| compound | symmetry | functional | volume [Å³ per atom] |
|---|---|---|---|
| Ca<sub>5</sub>Ag<sub>2</sub>Au<sub>2</sub> | #64 | r2SCAN meta-GGA | 27 |